With rev-vdW-DF2//r2SCAN+rVV10, we obtain for CH4 on unpassivated NiO(100) (adsorbed without dissociation, 0.73/nm²) (remark: not checked against measurements; no Hubbard U) an Ead (negative values indicate attraction to the surface) of -0.17 eV.
With rev-vdW-DF2, we obtain for CH3C(CH2)CH3 on the Al/Cu-terminated (101) facet of the θ phase of CuAl2 (remark: this method missed its lab check) an adsorption energy, with more negative values meaning stronger binding of -0.47 eV and a formation energy (reference species: CH4(g), H2(g)) of 2.83 eV.
With r2SCAN+rVV10//rev-vdW-DF2, we obtain for CH3 adsorbed on Co/Si-terminated CoSi(100) precovered with 1.3 iPr-amd per nm² (1.56 nm² cell, iPr-amd: N,N'-diisopropylacetamidinate) (remark: the same calculation in rev-vdW-DF2 missed its lab check on clean surfaces; the slab's lower magnetic state isn't used) an adsorption energy, with more negative values meaning stronger binding of -2.16 eV.
With HSE06-D3//r2SCAN+rVV10, we obtain for RuO4 adsorbed on hydroxylated rutile SnO2(110), with 4.7 terminal OH and 4.7 bridging OH per nm² (coverage 0.78 per nm², intact) (remark: not checked against measurements; depends on the slab's thickness) an Ead (negative values indicate attraction to the surface) of -0.52 eV.
Calculations on O3 adsorption on GaN(0001) with F coverage of three quarters relative to the top Ga atoms (adsorbed without dissociation, 0.95/nm²) with rev-vdW-DF2//r2SCAN+rVV10 (remark: not checked against measurements; the gap nearly closes, so it's sensitive to the cell and method; the slab has an unscreened polarization field; a bond of the surface opens) yield an Ead (negative values indicate attraction to the surface) of -0.89 eV.
With optB88-vdW//rev-vdW-DF2, we obtain for Si2H6 adsorbed on Ru/Si-terminated CsCl-type RuSi(110) precovered with 6.2 CO per nm² (0.97 nm² cell) (remark: the same calculation in rev-vdW-DF2 missed its lab check on clean surfaces; an adsorbate has partly split; an adsorbed state may be short-lived; it may split as it lands) an adsorption energy, with more negative values meaning stronger binding of -0.47 eV and a shift in adsorption energy vs. the clean surface (positive if weaker) of 2.07 eV.
Calculations on Zn(C2H5)2 adsorbed on Ir(111) precovered with 2.5 Me-amd per nm² (1.61 nm² cell, Me-amd: N,N'-dimethylacetamidinate) with RPBE//rev-vdW-DF2 (remark: the same calculation in rev-vdW-DF2 missed its lab check on clean surfaces; an adsorbed state may be short-lived) yield an adsorption energy, with more negative values meaning stronger binding of 1.03 eV.
With RPBE//rev-vdW-DF2, we obtain for (CH3)2NNH2 adsorbed on Ru(0001) precovered with 5.9 Cl per nm² (1.02 nm² cell) (remark: the same calculation in rev-vdW-DF2 missed its lab check on clean surfaces) an adsorption energy, with more negative values meaning stronger binding of -0.25 eV and a shift in adsorption energy vs. the clean surface (positive if weaker) of 0.24 eV.
Calculations on RuO4 adsorbed on Si(100)-(2×1), with one NH2 and one H on each dimer, and every NH2 on the same side of the row (coverage 0.85 per nm², intact) with r2SCAN+rVV10 (remark: not checked against measurements; the gap nearly closes, so it's sensitive to the cell and method; at best metastable, as a reacted form is lower in r2SCAN+rVV10; a bond of the surface opens) yield an Ead (negative values indicate attraction to the surface) of -2.92 eV.
Calculations on SiMe3(OMe) adsorbed on bare monoclinic ZrO2(-111) (adsorbed without dissociation, 0.75/nm²) with ωB97M-V//r2SCAN+rVV10 (remark: not checked against measurements; at best metastable, as a reacted form is lower in r2SCAN+rVV10) yield an Ead (negative values indicate attraction to the surface) of -1.41 eV.
With HSE06-D3//r2SCAN+rVV10, we obtain for atomic N adsorbed on α-quartz SiO2(10-10) with 7.6 vicinal silanols per nm² (coverage of 0.76 × 10¹⁴ cm⁻²) (remark: the same calculation in r2SCAN+rVV10 missed its lab check; at best metastable, as a reacted form is lower in r2SCAN+rVV10; a bond of the surface opens) an Ead (negative values indicate attraction to the surface) of -0.27 eV and an E_ads (vs. ½ N2) of 4.64 eV.
Calculations on the N2/β-Si3N4(0001) adsorption system, bare surface (adsorbed without dissociation, 0.67/nm²) with rev-vdW-DF2//r2SCAN+rVV10 (remark: not checked against measurements; the surface is metastable, as it has a lower form) yield an Ead (negative values indicate attraction to the surface) of -0.51 eV.
Calculations on SiH4 adsorbed on Ni/Si-terminated NiSi(111) precovered with 8.6 CO per nm² (1.16 nm² cell) with RPBE//rev-vdW-DF2 (remark: the same calculation in rev-vdW-DF2 missed its lab check on clean surfaces; the surface itself rearranges) yield an adsorption energy, with more negative values meaning stronger binding of 0.18 eV and a shift in adsorption energy vs. the clean surface (positive if weaker) of 0.05 eV.
Calculations on HNMe2 adsorbed on bare monoclinic WO3(001) (adsorbed without dissociation, 0.92/nm²) with r2SCAN+rVV10 yield an Ead (negative values indicate attraction to the surface) of -1.66 eV.
With HSE06-D3//r2SCAN+rVV10, we obtain for SiMe3(NHSiMe3) adsorbed on fluorinated bixbyite In2O3(111), with 3.4 bridging F per nm² (coverage 0.56 per nm², intact) (remark: not checked against measurements) an Ead (negative values indicate attraction to the surface) of -1.28 eV.
With r2SCAN+rVV10//rev-vdW-DF2, we obtain for Rh(acac)3 adsorbed on Rh(100) (acac: acetylacetonate) (remark: the same calculation in rev-vdW-DF2 missed its lab check) an adsorption energy, with more negative values meaning stronger binding of -3.71 eV and an E_form using solid Rh and CH4, H2O and H2 gases as references of 14.93 eV.